Crystal; Symmetry; System; Method; Remark; Result
bixbyite In2O3; Ia-3; Mg on In's site next to N on O's site, charge +1, spin 1/2, on the In site with 6 O at a mean 2.19 Å, about C1 symmetry, nucleus: O with 4 In at 2.14 to 2.24 Å, 2.72 Å from the atom with the most spin; r2SCAN on HSE06 geometries; in a test radical the isotropic part was over 25% off the all-electron value; "isotropic ¹⁷O hyperfine constant A_iso -16.4 MHz; ¹⁷O anisotropic hfi parameter (A∥ − a)/2 -6.86 MHz"
alpha-Al2O3; R-3c; Ca on Al's site next to a vacancy of O, charge +2, spin 1/2, about C1 symmetry, nucleus: O with 4 Al at 1.86 to 2.00 Å, 2.61 Å from the atom with the most spin; HSE06; -; "isotropic ¹⁷O hyperfine constant A_iso -2.19 MHz; ¹⁷O anisotropic hfi parameter (A∥ − a)/2 -5.13 MHz; ¹⁷O quadrupole coupling constant 2.36 MHz; ηQ 0.61; site spin magnetisation (Voronoi-cell integration) 0.026 electrons; l = 0 projected spin population in the atom's PAW sphere 0.001 electrons"
zircon-type hafnium silicate; -; P–Si defect pair (P_Si–Si_Hf), charge 0, spin 1/2, about C1 symmetry, nucleus: O with 1 Si at 1.59 Å and 1 Hf at 2.09 Å, 2.69 Å from the atom with the most spin; HSE06; -; "isotropic ¹⁷O hyperfine constant A_iso -55.1 MHz; ¹⁷O anisotropic hfi parameter (A∥ − a)/2 -4.99 MHz; ¹⁷O quadrupole coupling constant -2.63 MHz; ηQ 0.32; site spin magnetisation (Voronoi-cell integration) 0.049 electrons; l = 0 projected spin population in the atom's PAW sphere 0.006 electrons"
m-zirconia; -; N–N defect pair (N_O–N_O), charge -1, spin 1/2, on the O site with 4 Zr at a mean 2.21 Å and the O site with 4 Zr at a mean 2.21 Å, about Ci symmetry, nucleus: O with 3 Zr at 2.05 to 2.17 Å, 3.01 Å from the atom with the most spin, mean of 2 alike; PBEsol on HSE06 geometries; this charge is never the stable one; "isotropic ¹⁷O hyperfine constant A_iso -1.28 MHz; ¹⁷O anisotropic hfi parameter (A∥ − a)/2 -2.18 MHz; ¹⁷O quadrupole coupling constant -0.51 MHz; site spin magnetisation (Voronoi-cell integration) 0.015 electrons"
m-hafnium oxide; -; Lu–Lu defect pair (Lu_Hf–Lu_Hf), charge -1, spin 1/2, about C1 symmetry, nucleus: O with 1 Hf at 2.10 Å and 2 Lu at 2.23 to 2.30 Å, with the most spin; PBEsol on HSE06 geometries; this charge is never the stable one; "isotropic ¹⁷O hyperfine constant A_iso -18.6 MHz; ¹⁷O anisotropic hfi parameter (A∥ − a)/2 -75.8 MHz; ¹⁷O quadrupole coupling constant -8.83 MHz; site spin magnetisation (Voronoi-cell integration) 0.519 electrons"
B4 zinc oxide; -; Ag–Li defect pair (Ag_Zn–Li_Zn), charge 0, spin 1, about Cs symmetry, nucleus: O with 2 Zn at 1.98 Å, 1 Li at 2.05 Å and 1 Ag at 2.10 Å, 2.1 Å from the atom with the most spin; DD-PBE0 on HSE06 geometries; -; "isotropic ¹⁷O hyperfine constant A_iso -22.4 MHz; ¹⁷O anisotropic hfi parameter (A∥ − a)/2 -36.4 MHz; ¹⁷O quadrupole coupling constant -9.42 MHz; site spin magnetisation (Voronoi-cell integration) 0.494 electrons"
low quartz (silica); -; Zr–O defect pair (Zr_Si–O_i), charge -1, spin 1/2, about C1 symmetry, nucleus: O with 1 Si at 1.68 Å and 1 Zr at 2.05 Å, part of the defect, 2.04 Å from the atom with the most spin; PBEsol on HSE06 geometries; -; "isotropic ¹⁷O hyperfine constant A_iso -13.9 MHz; ¹⁷O anisotropic hfi parameter (A∥ − a)/2 -70.2 MHz; ¹⁷O quadrupole coupling constant -4.60 MHz; site spin magnetisation (Voronoi-cell integration) 0.429 electrons"
rock-salt magnesium oxide; -; Co substitutional on Mg, charge 0, spin 3/2, about D2h symmetry, nucleus: O with 5 Mg at 2.08 to 2.10 Å and 1 Co at 2.13 Å, 2.13 Å from the atom with the most spin, mean of 4 alike; PBEsol on HSE06 geometries; "a mean over unlike nuclei or directions; another electronic state than HSE06's"; "isotropic ¹⁷O hyperfine constant A_iso -12.7 MHz; ¹⁷O anisotropic hfi parameter (A∥ − a)/2 -3.32 MHz; ¹⁷O quadrupole coupling constant -1.43 MHz; site spin magnetisation (Voronoi-cell integration) 0.066 electrons"